the reaction HfH(cyclo[CCHCHCHCH])CpCl* → HfH(cyclo[CCHCHCHCH])Cl* + (Cp)* on Hf/N-terminated HfN(100) | harmonic transition-state theory on r2SCAN+rVV10//rev-vdW-DF2 (remark: the same calculation in rev-vdW-DF2 missed its lab check on barriers; the barrier may be far too high, as the path may not begin at the reactant's lowest pose; the saddle is mainly another motion than the bond's breaking) | decadic logarithm of the forward rate coefficient in s⁻¹ at 200 °C: 3.0 | decadic logarithm of the forward rate coefficient in s⁻¹ at 300 °C: 4.6 | decadic logarithm of the forward rate coefficient in s⁻¹ at 400 °C: 5.8 | log10 of the reverse reaction rate per site in s⁻¹ at unit coverages and 300 °C: 3.0
amorphous InGaZnO4, reaction Ga-O + CH3OH → Ga-OCH3 + H-O of one molecule with one Ga-O bond, at one 1.86 Å bond picked as typical, with the attacked Ga bonded to 5 O, and the leaving O to 2 Ga, 1 In and 1 Zn at angles of 91°, 100° and 158° to the bond | rev-vdW-DF2 on r2SCAN+rVV10 geometries (remark: barely checked against measurements; a learned potential made the glass; other bonds change too; probably about 0.2 eV too low, to judge by coupled cluster on molecules; the search is unsure in glasses with a metal; the attacked bond doesn't fully break; includes a lasting rearrangement of the glass) | relative TS energy ΔETS (w.r.t. the gas-phase reactant and guest-free glass): 2.92 eV
SiO2 on Si0.75Ge0.25(001) strained to Si, Si atom (bonded to 3 Si at 2.35 to 2.41 Å and 1 Ge at 2.58 Å; 3.6 Å from the defect's centre; 7.7 Å into the Si0.75Ge0.25 from the interface) at a Ge vacancy (charge 0; 7.7 Å into the Si0.75Ge0.25 from the interface) in a stack | HSE06 ΔSCF (remark: atoms' shifts narrowly missed their lab check; one small model of the interface; the alloy is an ordered stand-in; the frozen core made Si's shifts 12% too large in test molecules) | change in the same atom's Si 2p binding energy on introducing the defect: 0.12 eV
ScAl3 [Pm-3m], freestanding 1.3-nm-thick (110)-oriented thin film, 9 atomic layers, both faces Al-terminated, with 4.2 F atoms/nm² adsorbed in an ordered layer on the top face, 300 K, current along [1-10] | PBEsol on rescaled r2SCAN geometries (remark: not checked against measurements) | ballistic conductance divided by width (Gb/W): 7.61 G₀/nm | Sharvin conductance per unit area: 0.455 ×10¹⁵ S/m² | ballistic conductance per unit area relative to bulk: 0.789 | conductivity relative to bulk at the same constant relaxation time: 0.452 | ballistic conductance normalised by that of the bare film for the same transport direction: 1.05
dissociation of adsorbed WO2Cl2 into adsorbed WO2Cl and Cl on H-covered, Si-terminated tetragonal WSi2(112) (7.2 H nm⁻²), 1.24 nm² cell | r2SCAN+rVV10//rev-vdW-DF2 (remark: the same calculation in rev-vdW-DF2 missed its lab check on clean surfaces' barriers; the saddle has no imaginary mode on a rigid slab; the layer rearranges into a higher form than its reference, and a lower one may exist) | transition-state energy relative to the gas-phase reactant: -2.32 eV | ΔETS relative to the clean surface (gas-phase reference for both): 0.22 eV
all-amorphous HfO2-on-In2O3 stack, Hf atom (bonded to 6 O at 1.96 to 2.33 Å; 2.3 Å from the defect's centre; 0.6 Å into the amorphous HfO2 from the interface) at an O vacancy (charge 0; 1.3 Å into the amorphous In2O3 from the interface) in a stack | PBEsol ΔSCF on HSE06 geometries (remark: atoms' shifts narrowly missed their lab check; one small model of the interface; the frozen core made Hf's shifts 21% too large in test molecules) | change in the same atom's Hf 4f binding energy on introducing the defect: 0.00 eV | Hf 4f ΔBE, initial-state part (with defect minus without, same atom): 0.22 eV | Hf 4f chemical shift due to final-state effects, relative to the same atom in the defect-free system: -0.22 eV
bare (10-10) face of AlN, surface Al atom (bonded to 3 N, and to O of the adsorbate; level with the adsorbate-free surface's top heavy atom; Al-N 1.78 to 1.90 Å, Al-adsorbate O 1.87 Å; one of 2 alike) beside reacted dicobalt hexacarbonyl tert-butylacetylene (rearranged), coverage 0.59 per nm² | HSE06 ΔSCF on r2SCAN+rVV10 geometries (remark: its lab check passed, but had no case like this; other products may be lower) | binding energy offset of the aluminum 2p3/2 photoemission peak from the substrate's own peak: 0.32 eV
4H-SiC(0001), with one H on each top Si atom, etch step (*C)3Si• + F2(g) → (*C)3SiF + F(g) (the dangling bond taking F from F2), 0.98 nm² cell | r2SCAN+rVV10 (remark: not checked against measurements; on the hexagonally stacked one of this polytype's two terraces; other bonds change too) | energy of reaction for infinitely separated reactants and products: -4.99 eV | energy of the adsorbed products relative to the separated reactants: -7.22 eV | E_des of the gaseous product: 2.23 eV
gas-phase reaction GeCl2(OCH3)2 + CH3OH → GeCl(OCH3)3 + HCl | ωB97X-D3(BJ) | S(TS) − S(separated reactants) at 298 K and 1 bar on the singlet spin surface: -172.3 J/(mol K) | zero-point vibrational energy contribution to the enthalpy of activation from separated reactants along the singlet path: -0.4 kJ mol⁻¹
zinc-blende Ge0.5Si0.5 [F-43m], Mn(Ge) | HSE06 (remark: unreliable, as a larger cell changes the relaxation energy greatly; this method missed its lab check on levels) | dFC (electron capture, initial charge state 0): 0.16 eV
amorphous oxide of In and Zn in the atomic ratio 2:1, O atom (bonded to 3 In; 3.02 Å from the defect) at interstitial H (charge -1; as a hydroxyl; nearest metals In at 2.4 Å, In at 2.7 Å, In at 2.7 Å, In at 3.3 Å and In at 3.4 Å) | LAK on r2SCAN geometries (remark: such values missed their lab check; a learned potential made the glass; it may ionize in a larger cell; metals trap two of the electrons, and in HSE06 such forms are almost never as stable as charge +1) | ¹⁷O C_Q: -1.82 MHz
gas-phase dissociative ionization e⁻ + Sc(OH)(OEt)2 → Sc(OH)(OEt)⁺ + OEt + 2 e⁻ | r2SCAN-D4//ωB97X-D3(BJ) (remark: not checked against measurements; a structure keeps a stray imaginary mode) | minimum energy thermochemically required for the reaction at 0 K: 10.35 eV
adsorbate-free Re(0001), surface Re atom (bonded to 9 Re, and to C and Si of the adsorbate; 0.1 Å above the adsorbate-free surface's top heavy atom) beside the adsorbed product of the step SiMe3(NMe2) → SiMe3* + NMe2*, coverage 0.95 per nm² | PBEsol ΔSCF on r2SCAN+rVV10 geometries (remark: its lab check passed, but had no case like this; the product may have lower forms) | Re 4f7/2 core-level binding energy relative to EF (calibrated against one experimental peak): 40.42 eV | binding energy offset of the rhenium 4f7/2 photoemission peak from the substrate's own peak: -0.02 eV
amorphous oxide with a metal composition of In:Ga:Zn = 2:3:1, Ga atom (bonded to 4 O; 3.45 Å from the defect) at interstitial H (charge -1; as a hydroxyl; nearest metals Ga at 2.4 Å, Ga at 2.5 Å, In at 2.6 Å, Ga at 2.7 Å and In at 2.9 Å) | LAK on r2SCAN geometries (remark: such values missed their lab check; a learned potential made the glass; it may ionize in a larger cell; metals trap two of the electrons, and in HSE06 such forms are almost never as stable as charge +1) | ⁷¹Ga NMR quadrupolar coupling parameter C_Q: -10.3 MHz
bare Al(111), band of the Al-Cl stretch of Cl bonded to Al and Mo (mixed with the motion of the slab's own bonds; the lower in wavenumber of 2 such; 2 modes per cell) at the reacting site after the step MoCl4* → MoCl3* + Cl* (earlier: MoCl5 dissociates at its bond to Cl), 1.1 nm² cell | rev-vdW-DF2 (remark: the product may have lower forms) | avg. bond length (stretching bonds): 2.260 Å
an O vacancy with added 2 H near the interface of amorphous ZrO2 on amorphous Al2O3, 0.1 Å into the amorphous Al2O3 from interface 1 | HSE06 (remark: one site in one model; one charge is only metastable; the glass itself may hold the carrier; this method missed its lab check) | (-1/-2) charge transition level above the VBM of amorphous ZrO2: 5.17 eV
vapor-phase conversion of IrCl(CO)3 and SiH2I2 into IrI(CO)3 and SiH2ClI by exchange of ligands | transition-state theory with Eckart tunneling on ωB97M-V//ωB97X-D3(BJ) (remark: not checked against measurements) | base-10 logarithm of the high-pressure-limit probability of reaction per collision at 100 °C: -13.7 | base-10 logarithm of the high-pressure-limit probability of reaction per collision at 200 °C: -12.1 | base-10 logarithm of the high-pressure-limit probability of reaction per collision at 300 °C: -11.1 | base-10 logarithm of the high-pressure-limit probability of reaction per collision at 400 °C: -10.4
Rh(CH2CHCH2)3* → Rh(CH2CHCH2)2* + CH2CHCH2* on Rh(111) precovered with 5.1 H atoms/nm², 1.57 nm² cell | optB88-vdW//rev-vdW-DF2 (remark: the same calculation in rev-vdW-DF2 missed its lab check on clean surfaces' barriers; DFT didn't follow the whole path) | transition-state energy relative to the gas-phase reactant: -2.23 eV
bare rutile SnO2(110), C atom (in C3H9Si; bonded to 3 H and Si; C-Si 1.85 Å; one of 2 alike) of reacted SiMe3Cl (split into C3H9Si (on O) and Cl (on Sn)), coverage 0.78 per nm² | r2SCAN on r2SCAN+rVV10 geometries (remark: other products may be lower) | ground-state partial charge on C from Bader analysis: -0.83 e | C Bader charge (core-hole state, incl. hole charge): -1.45 e | extra electrons in the adsorbate's Bader volumes with the core hole relative to the ground state (overestimate of charge transfer): 0.13
monoclinic ZrO2 [P21/c], N on O's site next to Si on Zr's site, charge +2, spin 1/2, on the O site with 3 Zr at a mean 2.09 Å, about C1 symmetry, nucleus: N with 1 O at 1.36 Å, 1 Si at 1.84 Å and 1 Zr at 2.24 Å, part of the defect and with the most spin | HSE06 (remark: the sign means little, as η is near 1) | ¹⁴N nuclear quadrupole coupling constant: -5.07 MHz | η: 0.95
2nd intermediate of Si-O scission in SiO2 wet etching (etchant H3PO4, water solvent, cluster model Si(OH)2F-OSi(OH)3), no further explicit waters, etchant at 1 mol/L, associative path; at this point: adduct | B3LYP-D4/C-PCM | Si–O distance to the leaving group: 2.045 Å
reaction CoCp(CO)2* → CoCp(CO)* + CO* on Si-terminated CoSi2(111) precovered with 8.1 Cl per nm², 1.49 nm² cell | harmonic transition-state theory on rev-vdW-DF2 (remark: this method missed its lab check on clean surfaces' barriers; the surface itself rearranges; may be too fast, as any rise to the separated fragments isn't counted) | decadic logarithm of the forward rate coefficient in s⁻¹ at 200 °C: -2.8 | decadic logarithm of the forward rate coefficient in s⁻¹ at 300 °C: 0.0 | decadic logarithm of the forward rate coefficient in s⁻¹ at 400 °C: 2.0 | log10 of the unblocked reaction probability per gas-surface encounter at 300 °C (no blocking by the layer): -13.0
amorphous Ga-Zn oxide (Ga:Zn = 2:1), O atom (bonded to 2 Ga and 1 Zn at 1.82 to 1.96 Å), defect-free, quenched sample 6 | r2SCAN with semicore states (remark: such values missed their lab check; a learned potential made the glass) | ¹⁷O C_Q: 5.91 MHz
near-interface Ge dangling-bond defect backed by one Ge and two Si at SiO2 on relaxed Si0.5Ge0.5(001), 0.5 Å into the Si0.5Ge0.5 from interface 2, total charge 0, reaction: Ge-H + NH3 → Ge-NH2 + H2 | HISS + transition-state theory with a kT/h prefactor (remark: one path at one site in one model; the bonds that change differ from those named; an end point may not be fully relaxed; not checked against measurements) | log10 kf (kf in s⁻¹, ZPE-corrected) at 125 °C: -5.9 | log10 kf (kf in s⁻¹, ZPE-corrected) at 400 °C: 2.0 | decadic logarithm of the ZPVE-corrected rate constant of the reverse reaction in s⁻¹ at 125 °C: 8.9 | decadic logarithm of the ZPVE-corrected rate constant of the reverse reaction in s⁻¹ at 400 °C: 10.8
gas-phase ligand exchange MoH2(EtCp)2 + AlH3 → MoH3(EtCp) + AlH2(EtCp) | transition-state theory with Eckart tunneling on PW6B95-D3(BJ)//ωB97X-D3(BJ) (remark: not checked against measurements; in ωB97M-V at 300 °C it's limited by the products' separation, so only an upper bound; needs a change of spin, so may be far slower) | base-10 logarithm of the bimolecular rate constant in cm³ molecule⁻¹ s⁻¹ for the triplet path at 100 °C in the high-pressure limit: -38.8 | base-10 logarithm of the bimolecular rate constant in cm³ molecule⁻¹ s⁻¹ for the triplet path at 200 °C in the high-pressure limit: -31.5 | base-10 logarithm of the bimolecular rate constant in cm³ molecule⁻¹ s⁻¹ for the triplet path at 300 °C in the high-pressure limit: -26.7 | base-10 logarithm of the bimolecular rate constant in cm³ molecule⁻¹ s⁻¹ for the triplet path at 400 °C in the high-pressure limit: -23.4
OsSi [Pm-3m], unsupported Ø 0.47 nm nanowire with [100] axial orientation, made, 4 atoms per repeat, as Os2Si2, 300 K, current along the wire | PBEsol on rescaled r2SCAN geometries (remark: not checked against measurements; run without spin, though it may be magnetic) | ballistic conductance Gb: 3.83 G₀ | Sharvin conductance per unit area: 1.72 ×10¹⁵ S/m² | ballistic conductance per unit area relative to bulk: 3.87 | conductivity relative to bulk at the same constant relaxation time: 1.82
O2 on the (0001) face of β-Si3N4 carrying 6.0 Si–H and 6.0 NH per square nanometre, coverage 0.67 per nm², reacted: O2H (with H from the surface, on Si) | ωB97M-V//r2SCAN+rVV10 (remark: not checked against measurements; other products may be lower) | reactive adsorption energy from the gas (negative if exothermic): -2.65 eV
amorphous oxide of In and Zn in the atomic ratio 1:2, O atom (neighbours Zn at 1.92 Å (which has 4 O), Zn at 1.92 Å (4 O), Zn at 2.01 Å (4 O), Zn at 2.20 Å (4 O)), defect-free, quenched sample 3, 1 eV broadening, energy scale calibrated to ZnO's measured peak | r2SCAN with a full core hole (remark: not checked against measurements; a learned potential made the glass) | height of the only peak in the O K-edge absorption cross-section: 1.31 Mb
ZrSi2 [Cmcm], Ge diffusing by the vacancy mechanism, on Si's site, paired with a vacancy of Si, axes c < a < b, rich limits set by the pure elements or spontaneous vacancies, ignoring other compounds | RPBE on r2SCAN geometries (remark: the same calculation in r2SCAN missed its lab check; diffusion in real samples may be far faster) | activation energy of diffusion with equilibrium vacancies, Zr-rich: 1.06 eV | activation energy of diffusion with equilibrium vacancies, Si-rich: 1.89 eV
amorphous oxide with a metal composition of In:Ga:Zn = 1:2:1, O atom (of a hydroxyl; neighbours Ga at 1.93 Å (which has 5 O), Ga at 1.94 Å (4 O); H at 0.970 Å; 0.97 Å from the defect) at interstitial H (charge +1; as a hydroxyl; nearest metals Ga at 2.5 Å, Ga at 2.5 Å, Zn at 2.9 Å, In at 3.0 Å and In at 3.9 Å) | r2SCAN with a full core hole (remark: such values missed their lab check; a learned potential made the glass) | shift in the O K-edge absorption threshold with respect to the same atom without the defect: 1.83 eV | shift of the intensity-weighted mean energy of the O K-edge absorption vs. the same atom with the defect absent: 0.84 eV
a shorted capacitor of polar (Pca21) Hf0.5Zr0.5O2 (001) between Ru(0001) electrodes, 8 cation planes thick, ordered alloy, hcp Ru strained to fit the film, abrupt single-domain model, polarization counted from cubic fluorite | TASK on r2SCAN+rVV10 geometries (remark: not checked against measurements; the electrode is strained by up to 5.9%) | out-of-plane internal field E_int in the film (positive if parallel to the polarization): 3.1 MV/cm
Al3Os2 [I4/mmm], freestanding 3.09-nm-thick (101)-oriented thin film, 51 atomic layers, both faces Al-terminated and cut 0.59 Å above the next Al layer, 300 K, current along [1-1-1] | PBEsol + non-self-consistent spin-orbit coupling on rescaled r2SCAN geometries (remark: not checked against measurements; functionals differ widely on its moments; run without spin, though it may be magnetic) | ballistic conductance divided by width (Gb/W): 7.44 G₀/nm | Sharvin conductance per unit area: 0.186 ×10¹⁵ S/m² | ballistic conductance per unit area relative to bulk: 0.646 | conductivity relative to bulk at the same constant relaxation time: 0.427